Calculations on NiPtGa4 (P4/mmm) with DFT (r2SCAN) yield a nickel 3d occupation number per atom of 8.9, an E_F-referenced center of mass of the occupied Ni 3d partial DOS of -2.21 eV, a platinum 5d occupation number per atom of 8.9, an E_F-referenced center of mass of the occupied Pt 5d partial DOS of -3.99 eV, a gallium 4s occupation number per atom of 1.1 and an E_F-referenced center of mass of the occupied Ga 4s partial DOS of -6.78 eV.

With DFT (r2SCAN), we obtain for Sc3ZrAl2 (P4/mmm) a scandium 3d occupation number per atom of 1.9, an E_F-referenced center of mass of the occupied Sc 3d partial DOS of -1.48 eV, a zirconium 4d occupation number per atom of 3.2, an E_F-referenced center of mass of the occupied Zr 4d partial DOS of -1.11 eV, an aluminum 3p occupation number per atom of 2.5 and an E_F-referenced center of mass of the occupied Al 3p partial DOS of -2.45 eV.